TiIn2RbCl6 [R3] (+1.5% biaxial strain in the (0001) plane, other dimensions held) was studied in PBEsol, where its mean density of states in a window of roughly ±0.2 eV centred on E_F equals 0.686 states/eV per atom, its spin polarization around the Fermi energy equals 100 %, its max. atomic spin moment m_s equals 0.870 Bohr magnetons, its elastic strain energy equals 1.688 meV per atom and its average in-plane stress (tensile positive) equals 0.673 GPa. Within r2SCAN, Co3NiCu2 [P4mm] is found to have a volume of 11.0 Å^3/atom.